formula, method, remark, ΔE (vs. I41/amd phase) [meV/atom]
γ-copper(I) chloride, optB86b-vdW, doubtful: it includes the strain energy of another functional's geometry, 5.59